## Y4PdIn12 (Im-3m)
DFT-r2SCAN results
position of the reflectivity dip: 720 nm
R_min at the reflectivity dip: 65 %